First-principles data

With GGA-PBEsol, we obtain for the (11-20) surface plane of Co4Rh3 (R3m) (film 3.9 angstroms in thickness) a N(E) within ~0.2 eV of E_F of 1.651 states/eV per atom, a DOS spin polarization near E_F of -29.39 % and a maximum site-projected spin moment of 1.964 μB.
With WC, we obtain for the (110) surface plane of AgCuLa2 (P4/mmm) (film 5.2 angstroms in thickness) a N(E) within ~0.2 eV of E_F of 1.581 states/eV per atom.
With GGA-PBEsol, we obtain for the (100) surface plane of SnTe3 (P4/nmm) (film 8.8 angstroms in thickness) (remark: doubtful) a N(E) within ~0.2 eV of E_F of 0.405 states/eV per atom.
With r²SCAN, we obtain for a slab model of the (111) surface of Sn3Y (thickness of about 11 Å, with substitution of the outermost Sn by Ga) (remark: doubtful) a N(E) within ~0.2 eV of E_F of 0.475 states/eV per atom.